PBE0-D3(BJ)/SMD//B3LYP-D4 predicts that the aqueous cleavage of the Si-N bond of SiF3-NHSiH3 (a cluster model of silicon nitride) by NH2O⁻ (3 further explicit waters, etchant at 1 mol/L, associative path) (remark: this method missed its lab check; ωB97M-V's Si-N barriers are far below those from measured etch rates) has a Δ‡G at 25 °C (greatest increase from the reactants or any preceding local minimum) of 43.5 kJ mol⁻¹ and a common logarithm of the transition-state theory (TST) rate per bond per second in 1 molar etchant at 25 °C of 5.2.
PBEsol on rescaled r²SCAN geometries predicts that a freestanding (100) thin film (t = 0.72 nm) of nickel monoaluminide in Pm-3m, no. 221 (5 atomic layers, Al-terminated on both sides, ordered H adlayer of 6.1 atoms/nm² on the top surface, T = 300 K, transport along [011]) (remark: not checked against measurements) has a ballistic Landauer conductance per unit width at μ − EF = -0.2 eV of 8.06 G₀/nm, a ballistic Landauer conductance per unit width at μ − EF = -0.1 eV of 7.70 G₀/nm, a ballistic Landauer conductance per unit width at μ − EF = +0.1 eV of 8.80 G₀/nm and a ballistic Landauer conductance per unit width at μ − EF = +0.2 eV of 8.70 G₀/nm.
harmonic transition-state theory on optB88-vdW//rev-vdW-DF2 gives the reaction CH3C* + O* → CH2C* + OH* on Rh(111) (remark: the same calculation in rev-vdW-DF2 missed its lab check on barriers) a log10 of the forward rate constant in s⁻¹ at 200 °C, per site at unit coverages of -1.7, a log10 of the forward rate constant in s⁻¹ at 300 °C, per site at unit coverages of 0.8, a log10 of the forward rate constant in s⁻¹ at 400 °C, per site at unit coverages of 2.6 and a log10 of the reverse rate constant in s⁻¹ at 300 °C, per site at unit coverages of 5.7.
r²SCAN ΔSCF gives an O atom (neighbours Zn at 2.00 Å (which has 4 O), Zn at 2.02 Å (5 O), In at 2.11 Å (6 O), In at 2.19 Å (6 O)) in amorphous In-Zn mixed oxide with a molar In-to-Zn ratio of 2:1 (melt-quench model no. 1, without defects) (remark: not checked against measurements; a learned potential made the glass) a XPS chemical shift ΔEb of the O 1s level relative to its mean in the defect-free film of -0.12 eV.
transition-state theory with Eckart tunneling on ωB97M-V//ωB97X-D3(BJ) gives the gas-phase abstraction Ir(MeCp)(cod) + H → Ir(cyclo[CH2CH2CHCHCH2CHCHCH])(MeCp) + H2 (cod: 1,5-cyclooctadiene) (remark: not checked against measurements) a base-10 logarithm of the limiting high-pressure rate constant k∞ in cm³ molecule⁻¹ s⁻¹ at 100 °C of -12.9, a base-10 logarithm of the limiting high-pressure rate constant k∞ in cm³ molecule⁻¹ s⁻¹ at 200 °C of -12.5, a base-10 logarithm of the limiting high-pressure rate constant k∞ in cm³ molecule⁻¹ s⁻¹ at 300 °C of -12.1 and a base-10 logarithm of the limiting high-pressure rate constant k∞ in cm³ molecule⁻¹ s⁻¹ at 400 °C of -11.8.
PBE0-D3(BJ) gives the gas-phase reaction Sn(Me-amd)2 + H2O → Sn(OH)(Me-amd) + HMe-amd (Me-amd: N,N'-dimethylacetamidinato) a magnitude of the imaginary frequency at the transition state of 465 1/cm, a transition-state O-H bond length (bond being broken) of 1.140 angstrom, a transition-state Sn-N bond length (bond being broken) of 3.184 angstrom, a r‡(N···H), forming of 1.348 angstrom and a r‡(Sn···O), forming of 2.362 angstrom.
transition-state theory on optB88-vdW//r²SCAN+rVV10 gives the reaction O-H* + Ru(C6H6)(chd) → O-Ru(chd)(C6H6·H)* (Ru(C6H6)(chd) = (benzene)(1,3-cyclohexadiene)ruthenium) on methylated a-SiO2 slab modeling SiOCH, bearing 2.8 Si-CH3 groups and 1.4 OH groups per nm² (10 Pa gas pressure, 1.45 nm² cell) (remark: r2SCAN+rVV10 missed its lab check on sticking probabilities; a higher saddle may lie on the way; a lower path may exist; one patch of a glass that a learned potential made; the slab may have a lower form; with estimated vibrations) a log10 of the rate constant from the adsorbed state in s⁻¹ at 250 °C of -1.4.
LC-ωPBE-D3(BJ)/SMD//B3LYP-D4 with no outer waters predicts that the aqueous equilibrium [Ni(NO3)2(H2O)4] + NO3⁻ ⇌ [Ni(NO3)3(H2O)3]⁻ + H2O (ligand, in any protonation state: nitrate) (remark: the same calculation in ωB97M-V/SMD missed its lab check; the method's mean absolute error on like measurements is 8.8 log units) has a log10 of the association constant at 25 °C of -0.7.
r2SCAN gives an O atom (neighbours Ga at 1.84 Å (which has 4 O), In at 2.11 Å (5 O), In at 2.22 Å (5 O)) in amorphous In-Ga-Zn oxide (In:Ga:Zn = 2:2:1) (defect-free, quenched sample 6) (remark: not checked against measurements; a learned potential made the glass) an initial-state contribution to the O 1s binding energy shift from the average over O atoms in the defect-free film of -0.01 eV.
PBEsol predicts that S substituting for Al at the coincidence interface of RuAl(110) with Ti(0001) (one solute atom per 1.26 nm², matched at 10:18 surface cells, rotated by 5.3°, Ti strained by -2.2% and -4.2%) (remark: the same calculation in r2SCAN missed its lab check; an idealized interface, with no sites tried inside the Ti; the conductor would break within itself first) has a Rice-Wang change in work of separation per solute atom, solute on the RuAl fracture surface (negative if embrittling) of -0.89 eV.
r²SCAN+rVV10 predicts that Si(nPr)(OMe)3 adsorbed on bare Ru(0001) (intact molecule, surface coverage 0.63 nm^-2) has an E_def,surf of 0.07 eV, an adsorbate preparation energy of 0.22 eV, an interaction energy of adsorbate and substrate frozen in their adsorbed geometries of -2.22 eV and an adsorption energy contribution from nonlocal vdW correlation of -0.92 eV.
r²SCAN+rVV10 gives charge-compensated Y-doped tetragonal ZrO2 (P42/nmc) with Y on 12.5% of cation sites and vacancies on 3.12% of O sites (zero external stress, random alloy modelled by one Zr28Y4O62 SQS) an effective coordination number of Y of 7.8, a mean bond length around Y of 2.331 angstrom, an effective coordination number of Zr of 6.8, a mean bond length around Zr of 2.156 angstrom, an effective coordination number of O of 3.5 and a mean bond length around O of 2.174 angstrom.